First-principles data

EAM (force field) gives Fe₂Pd₃Au (110) (P4/mmm, #123) (film thickness 3.9 Å) a γ_surf of 1.6 J/m^2.
r2SCAN meta-GGA predicts that Na₂SrCoO₄ (100) (I4̄, #82) (film thickness 5.7 Å) has a γ_surf of 0.8 J/m^2.
HSE06 hybrid DFT predicts that Pb₄GeTe₅ (100) (I4, #79) (film thickness 15.0 Å) has a γ_surf of 0.2 J/m^2.
mBEEF gives SrMgPd₂Ga (100) (I4̄m2, #119) (film thickness 6.3 Å) (remark: doubtful: it includes the strain energy of another functional's geometry) a γ_surf of 0.9 J/m^2.
WC predicts that Sc₄Ru₂PdGa (112̄0) (R3̄m, #166) (film thickness 9.1 Å) (remark: doubtful: it includes the strain energy of another functional's geometry) has a γ_surf of 1.7 J/m^2.
HSE12s gives RbCuFCl₂ (100) (I4/mcm, #140) (film thickness 10.9 Å) (remark: doubtful: it includes the strain energy of another functional's geometry) a γ_surf of 0.2 J/m^2.
r²SCAN+rVV10+SOC predicts that SrPb₂F₆ (001) (Immm, #71) (film thickness 12.4 Å) has a γ_surf of 0.4 J/m^2.
PBEsol+D3(BJ) predicts that MgCdZnSe₃ (010) (Imm2, #44) (film thickness 6.2 Å) (remark: doubtful: it includes the strain energy of another functional's geometry) has a γ_surf of 0.6 J/m^2.
DFT (PBEsol) gives the (101) surface of V5MoMn4 (P4/mmm) (5.6 Å film) a γ_surf of 3.6 J/m^2.
HSE12s predicts that the (11-20) surface of MnFe3Ni (R3m) (6.1 Å film) (remark: doubtful: it includes the strain energy of another functional's geometry) has a γ_surf of 0.5 J/m^2.
DFT-LDA gives In₂AlAs₂Sb (010) (Cm, #8) (film thickness 6.5 Å) (remark: doubtful: it includes the strain energy of another functional's geometry) a γ_surf of 0.7 J/m^2.
HSE06 hybrid DFT predicts that Zr₂NbRh (110) (P4/mmm, #123) (film thickness 4.7 Å) (remark: doubtful: it includes the strain energy of another functional's geometry) has a γ_surf of 1.7 J/m^2.
optB86b-vdW predicts that Ba₂Ca₃Ag₂ (001) (C2/m, #12) (film thickness 8.8 Å) (remark: doubtful: it includes the strain energy of another functional's geometry) has a γ_surf of 0.6 J/m^2.
HSE06 hybrid DFT gives NiCuAl₂ (110) (Fm3̄m, #225) (film thickness 8.2 Å) (remark: doubtful: it includes the strain energy of another functional's geometry) a γ_surf of 1.4 J/m^2.
PET-OMat-S (machine-learned potential) gives the (11-20) surface of CdZn4S2Se3 (R3m) (6.0 Å film) a γ_surf of 0.3 J/m^2.
r2SCAN meta-GGA gives Ga₂GeS (110) (I4̄2d, #122) (film thickness 11.9 Å) a γ_surf of 0.7 J/m^2.
r2SCAN meta-GGA predicts that Co₃Zn (112̄0) (P6̄m2, #187) (film thickness 7.5 Å) has a γ_surf of 2.0 J/m^2.
r²SCAN+D3(BJ)-ATM predicts that Cd₂ZnTe₃ (010) (Cc, #9) (film thickness 20.2 Å) (remark: doubtful: it includes the strain energy of another functional's geometry) has a γ_surf of 0.4 J/m^2.
PET-OMAD-S (machine-learned potential) gives Ti₃MoGa₂ (100) (Cmmm, #65) (film thickness 8.5 Å) a γ_surf of 2.0 J/m^2.
r²SCAN+D3(BJ)-ATM+SOC gives the (100) surface of LaIrRhAs2 (P4/nmm) (4.3 Å film) (remark: doubtful: it includes the strain energy of another functional's geometry) a γ_surf of 1.2 J/m^2.
PET-MAD-S 1.6 (machine-learned potential) gives Ir₃Pt (110) (P4/mmm, #123) (film thickness 7.7 Å) a γ_surf of 2.7 J/m^2.
DFT (PBEsol) gives double perovskite Ca₂ScSbO₆ (010) (film thickness 8.5 Å) a γ_surf of 1.4 J/m^2.
SevenNet-0 (machine-learned potential) predicts that KTlO₂ (112̄0) (R3̄m, #166) (film thickness 6.9 Å) has a γ_surf of 0.5 J/m^2.
HSE06 hybrid DFT predicts that Ra₂PdO₃ (001) (Immm, #71) (film thickness 6.7 Å) has a γ_surf of 0.4 J/m^2.
HISS gives CaBiO₃ (010) (P2₁/c, #14) (film thickness 9.0 Å) (remark: doubtful: it includes the strain energy of another functional's geometry) a γ_surf of 0.7 J/m^2.
rigid-ion Morse (force field) predicts that the (001) surface of Ca2SiO4 (C2/c) (5.9 Å film) has a γ_surf of 0.9 J/m^2.
HSE06 hybrid DFT predicts that CuInSn (110) (F4̄3m, #216) (film thickness 8.9 Å) (remark: doubtful: it includes the strain energy of another functional's geometry) has a γ_surf of 0.6 J/m^2.
HSE06 hybrid DFT predicts that Mg₂AgAlS₄ (100) (I4̄2m, #121) (film thickness 5.7 Å) has a γ_surf of 0.8 J/m^2.
DFT (PBEsol) gives Ti₄CoAl₃ (010) (Cm, #8) (film thickness 7.5 Å) a γ_surf of 2.0 J/m^2.
DFT (PBEsol) gives TaWCo₄ (101̄0) (P3̄m1, #164) (film thickness 12.1 Å) a γ_surf of 3.2 J/m^2.
TM gives Ta₄Pt (100) (I4/m, #87) (film thickness 7.1 Å) (remark: doubtful: it includes the strain energy of another functional's geometry) a γ_surf of 2.9 J/m^2.
DFT (PBEsol) predicts that Co₂Pt (100) (C2/m, #12) (film thickness 7.7 Å) has a γ_surf of 2.6 J/m^2.